Computed values

When a Ga atom (neighbours O at 1.90, 1.91, 1.95 and 2.04 Å; H at 1.58 Å; nearest metal Ga at 2.81 Å; 1.58 Å from the defect) at interstitial H (charge -1; as H on metal; nearest metals Ga at 1.6 Å, Zn at 2.0 Å, Zn at 2.4 Å, Ga at 3.1 Å and Zn at 3.1 Å) in amorphous InGaZnO4 generated with a cooling rate of 3 K/ps is calculated with r2SCAN ΔSCF (remark: not checked against measurements; a learned potential made the glass; usually not the lowest form at this charge; without the cell's charged background, about 0.2 eV higher per unit of positive charge), the Ga 2p binding energy relative to the average for gallium in the defect-free film is -0.38 eV. When an isolated system of one neutral scandium atom and one neutral cobalt atom (lowest electronic state found, relative to the separate atoms) is calculated with scalar-relativistic ωB97M-V (remark: not checked against measurements), the pair potential V(r) at r = 0.2 Å is 10568.7 eV, the pair potential V(r) at r = 0.25 Å is 6489.4 eV, the pair potential V(r) at r = 0.3 Å is 4155.6 eV, the pair potential V(r) at r = 0.35 Å is 2789.2 eV, the pair potential V(r) at r = 0.4 Å is 1960.9 eV and the pair potential V(r) at r = 0.45 Å is 1431.1 eV.